| crystal | case | functional | remark | cation layer 1–2 spacing change vs. bulk (layer 1 at surface, avg. of both sides) [%] | cation layer 2–3 spacing change vs. bulk (layer 1 at surface, avg. of both sides) [%] | cation layer 3–4 spacing change vs. bulk (layer 1 at surface, avg. of both sides) [%] |
|---|---|---|---|---|---|---|
| unsupported (100) nanosheet comprising 6 cationic layers of m-ZrO2 (P21/c) | with 2 H2O taken up on each face per 28 Å² cell | r2SCAN+rVV10 | not checked against measurements | 0.3 | 0.0 | -0.1 |